r2SCAN with HSE06 band edges predicts that a Nb monovacancy in lithium niobium oxide Li₃NbO₄ [P2/c] (in the growth that favours it most) has an E_form at the VBM (q = 0) of 5.04 eV, an E_form at the VBM (q = -1) of 7.11 eV and an E_form at the VBM (q = -2) of 9.52 eV. DFT (r2SCAN) gives the hafnium chromium silicide HfCrSi [P-62m] a distance to the convex hull of 22 meV atom⁻¹. DFT (r2SCAN) predicts that D019 La₃Al has a width of the hyperbolic frequency range of 0.00 eV. DFT (r2SCAN) gives the holmium osmium boride HoOsB₂ [Pnma] a Vzz at the Os nucleus of 16.6 ×10²¹ V/m², a quadrupole asymmetry parameter for osmium of 0.72, an abs(CQ) for Os of 346 MHz, a highest Os NQR frequency of 187 MHz and a Vzz at the B nucleus of 0.35 ×10²¹ V/m². DFT (r2SCAN) predicts that Ag2SF [Imma] has a universal elastic anisotropy index of 2.5. hybrid DFT (HSE06) predicts that TlCaPS4 [P21/m] has a theoretical energy gap of 3.0 eV. DFT (r2SCAN) gives a random mixed crystal of Ru₀.₇₅Ta₁.₂₅O₅ [C2/c] a net magnetic spin moment μ_spin of 0.00 Bohr magnetons per atom. DFT (r2SCAN) gives the 197Au Mössbauer spectrum of Ni3AuN [Pmmm] a quadrupole splitting ΔEQ of Au of -0.38 mm/s, a Vzz at the Au nucleus of -3.52 ×10²¹ V/m² and a quadrupole asymmetry parameter for gold of 0.20. r2SCAN + spin-orbit coupling gives MnRhIrGa intermetallic [F-43m] a m_orb(Mn) for M ∥ [1 −1 1] of 0.042 Bohr magnetons and a m_orb(Mn) for M ∥ [110] of 0.045 Bohr magnetons. HSE06 + spin-orbit coupling predicts that positive charge carriers (holes) in sodium cadmium oxide Na₁₄Cd₂O₉ [P-3] (remark: The holes are so heavy that they may hop rather than move in bands, which the calculation assumes) has a highest power factor normalised by the relaxation time at room temperature of 6.9 ×10¹⁰ W/(m K² s), a highest power factor normalised by the relaxation time at 600 K of 8.4 ×10¹⁰ W/(m K² s) and a highest power factor normalised by the relaxation time at 900 K of 8.7 ×10¹⁰ W/(m K² s). r2SCAN with HSE06 band edges gives an O-on-N antisite defect in SrC₂O₂N₂ [R3c] (site 18b at 0.04 0.13 0.38, in equilibrium with the phases into which the crystal would decompose) a ΔHf (EF = E_VBM + Eg/2) of 1.72 eV. DFT (r2SCAN) predicts that RuIr2Te6 [C2/m] has a Vzz at the Ir nucleus of 11.2 ×10²¹ V/m² and a quadrupole asymmetry parameter for iridium of 0.67. r2SCAN+rVV10 gives the gold bismuth antimonide Au₄Bi₃Sb [Pm-3m] a heat of formation with spin-orbit effects included of 0.069 eV/atom. DFT (r2SCAN) predicts that Ti₂Ta₈Ir intermetallic [C2/m] has a Vzz at the Ir nucleus of 3.67 ×10²¹ V/m² and a quadrupole asymmetry parameter for iridium of 0.25. DFT (r2SCAN) predicts that LaY3Ru [P-1] has a magnetic moment of 0.0 Bohr magnetons per atom. DFT (r2SCAN) gives Ag5Au [Amm2] a Vzz at the Au nucleus of -5.41 ×10²¹ V/m², a quadrupole asymmetry parameter for gold of 0.10, an abs(CQ) for Au of 71.6 MHz and a highest Au NQR frequency of 35.8 MHz. DFT (r2SCAN) gives Mg₄Au₂In intermetallic [R-3m] a Vzz at the Au nucleus of 1.48 ×10²¹ V/m², a quadrupole asymmetry parameter for gold of 0.00, an abs(CQ) for Au of 19.6 MHz and a highest Au NQR frequency of 9.78 MHz. DFT (r2SCAN) gives Sm(SO4)(OH) [P21/c] (at 300 K) an anharmonic linewidth/frequency (heat-capacity-weighted, %) of 2.0. r2SCAN+rVV10 shifted to the HSE06 gap gives the thallium cerium neptunium selenide Tl₃Ce₃NpSe₈ [R-3m] a refractive index for 589 nm light polarised normal to the c axis of 2.45 and a refractive index nc at 589 nm of 2.50. DFT (r2SCAN) gives FePd₅Pt₂ intermetallic [Pbam] a Vzz at the Pt nucleus of 1.84 ×10²¹ V/m² and a quadrupole asymmetry parameter for platinum of 0.84. r2SCAN with HSE06 band edges gives a vanadium-on-Mg antisite defect in copper magnesium vanadium oxide CuMgVO₄ [Cmcm] (in the growth that favours it most) (remark: further charges may be stable) an E_form at the VBM (q = +3) of -0.40 eV, an E_form at the VBM (q = +2) of -0.61 eV, an E_form at the VBM (q = +1) of -0.09 eV, an E_form at the VBM (q = 0) of 1.34 eV and an E_form at the VBM (q = -1) of 4.07 eV. r2SCAN + spin-orbit coupling predicts that Hf₃Zr₃VBi₂ intermetallic [P-62m] has a Hf orbital magnetic moment (spin quantization axis along c) of -0.023 Bohr magnetons and a m_orb(Hf) for M ∥ [210] of -0.011 Bohr magnetons. DFT (r2SCAN) predicts that Au-197 Moessbauer spectrometry of Hf₂ZrAu₄Sn₄ intermetallic [I-42m] has a quadrupole splitting ΔEQ of Au of 0.57 mm/s, a Vzz at the Au nucleus of 5.28 ×10²¹ V/m² and a quadrupole asymmetry parameter for gold of 0.25. r2SCAN + spin-orbit coupling predicts that the lead oxide Pb₂O₃ [Cmcm] (remark: The undoped crystal's own electrons and holes change the coefficient by 10 μV/K or more up to 10¹⁸ per cm³ at 900 K, and the second set's often at heavier doping and lower temperature too. Those values hang on the gap, and on giving electrons and holes the same relaxation time. r2SCAN usually makes a gap too narrow. HSE06 gives these bands a gap of 1.86 eV) has a S_undoped(600 K) of -661 uV/K.